First-principles data

According to r2SCAN+rVV10 with HSE06 band edges, the Nb_Mo defect in 2H-molybdenum(IV) selenide (#194) (remark: The perfect crystal gains by a distortion that a defect or a carrier set off in another calculation, so it is probably unstable at 0 K, and these numbers are for the undistorted form) has a (0/1-) acceptor level above the valence band of 0.09 eV and a (0/1-) acceptor level below the conduction band of 1.39 eV.
According to HSE06, the (100) surface plane of cubic ordered Hg0.75Zn0.25S (#215) (top layer a half layer of Hg, then 2 S, from the bulk band edges) has an electron affinity (EA) of 4.93 eV.
At the r2SCAN with HSE06 band edges level, the H_i defect in hexagonal Rb2ThF6 (#189) (in the growth that favours it most) shows an E_f(q = +1, E_F = E_VBM) of -3.25 eV, an E_f(q = 0, E_F = E_VBM) of 3.21 eV and an E_f(q = -1, E_F = E_VBM) of 8.60 eV.
At the r2SCAN+rVV10 level, the (100) surface plane of orthorhombic potassium pentachlorooxomolybdate(V) (K2MoOCl5) (#62) (top layer a half layer of O2Cl2, then Mo, 2 Cl, 2 K, Cl, 2 Cl, Cl, 2 K, 2 Cl, Mo and O2Cl2) shows a γ_surf of 0.19 J/m².
At the r2SCAN with HSE06 band edges level, Zn on Mg's site in rock-salt MgS (Fm-3m) shows a no. of unpaired e⁻ (charge +1) of 1 and a no. of unpaired e⁻ (charge 0) of 0.00.
At the r2SCAN level, a Nb_Hf-N_i pair in monoclinic hafnium(IV) oxide (#14) (remark: Nb_Hf–N_i(-2) can rearrange into a lower defect; Nb_Hf–N_i(-3) can rearrange into a lower defect; Nb_Hf–N_i can rearrange into a lower defect) shows a (2-/3-) triple acceptor level above the valence band of 4.08 eV.
According to HSE06, the Mg_Al defect in cubic ordered In0.875Al0.125As (#216) has a (0/1-) acceptor level above the valence band of 0.04 eV and a (0/1-) acceptor level below the conduction band of 0.66 eV.
At the r2SCAN level, a random substitutional alloy of Mn0.25Nb0.75B2 (#191) shows a mean absolute spin magnetic moment within Mn atomic spheres of 3.48 Bohr magnetons.
According to r2SCAN, an Al_Zn-In_Zn pair in zinc blende ZnSe (#216) has a metastable (2+/1+) double donor level above the valence band of 1.78 eV and a metastable (1+/0) donor level above the valence band of 1.79 eV.
According to r2SCAN+U, the (110) surface plane of tetragonal GaCrTeO6 (#102) (top layer 3 O, then Ga2Cr2Te2O6, from the bulk band edges) has a VBM depth below vacuum of 7.39 eV.
According to r2SCAN with HSE06 band edges, the Mg_W defect in wolframite-type magnesium wolframate (#13) has a no. of unpaired e⁻ (charge -3) of 1 and a no. of unpaired e⁻ (charge -4) of 0.00.
According to r2SCAN+rVV10 with HSE06 band edges, the N_Se defect in hexagonal molybdenum sulfoselenide (MoSeS) (#187) (in the growth that favours it most) (remark: further charges may be stable) has an E_f(q = 0, E_F = E_VBM) of 1.18 eV.
At the r2SCAN level, a dilute solid solution of scandium in hexagonal Nb3VS6 (#182) (remark: it replaces V) shows a solution energy at the solubility limit of 0.25 eV and a solute relaxation volume of 7.8 Å³ per solute atom.
At the r2SCAN with HSE06 band edges level, the Sb_O defect in tetragonal LaZnSbO (#129) (in the growth that favours it most) shows an E_f(q = +1, E_F = E_VBM) of 4.48 eV, an E_f(q = 0, E_F = E_VBM) of 5.00 eV and an E_f(q = -1, E_F = E_VBM) of 5.14 eV.
At the HSE06 level, a Hf_In-Sn_In pair in bixbyite diindium trioxide shows a M_tot (q = +2) of 0 Bohr magnetons.
According to HSE06, Ga on Si's site next to Te on Si's site in diamond cubic Si (Fd-3m) has a (1+/0) donor level above the valence band of 1.07 eV and a (1+/0) donor level below the conduction band of 0.07 eV.
At the r2SCAN level, the (172) surface plane of orthorhombic Sn2IF3 (#63) (top layer Sn2IF3, then Sn2IF3, from the bulk band edges) shows an electron affinity (EA) of 2.88 eV.
At the r2SCAN+rVV10 with HSE06 band edges level, Mg on Cu's site in Cu2CdGeTe2Se2 (C2) (in the growth that favours it most) shows a defect formation energy with E_F halfway between the VBM and CBM of 0.79 eV.
According to r2SCAN, the (001) surface of Sr2InTaO6 (C2/m) (ending in half a plane of O over In and, on the other side, ending in half a plane of O over Sr) has an average surface energy of 1.77 J/m² and a mean surface stress (f_xx + f_yy)/2 (tension positive) of 0.1 N/m.
At the r2SCAN with HSE06 band edges level, the v_F defect in orthorhombic NaAgZnF4 (#74) (site 8i at 0.23 0.25 0.04, in the growth that favours it most) shows an E_f(q = +1, E_F = E_VBM) of -0.26 eV, an E_f(q = 0, E_F = E_VBM) of 2.85 eV and an E_f(q = -1, E_F = E_VBM) of 5.42 eV.
According to r2SCAN, monoclinic TaNi3 (#11) has a computed electronic band gap E_g with SOC included of 0.00 eV.
According to r2SCAN, hexagonal Nb2FeNi3 (#194) has an E_form of -0.15 eV per atom.
According to r2SCAN, a C_B-v_B pair in c-boron nitride has a binding energy (positive means attraction) for C_B^• + v_B^× -> (C_B–v_B)^• of 0.20 eV, a binding energy (positive means attraction) for C_B^• + v_B′ -> (C_B–v_B)^× of 1.26 eV and a binding energy (positive means attraction) for C_B^• + v_B′′ -> (C_B–v_B)′ of 1.85 eV.
At the r2SCAN with HSE06 band edges level, the Se_i defect in tetragonal ordered Mg0.25Zn0.75Se (#121) shows a no. of unpaired e⁻ (charge +2) of 0.00, a no. of unpaired e⁻ (charge +1) of 1 and a no. of unpaired e⁻ (charge 0) of 0.00.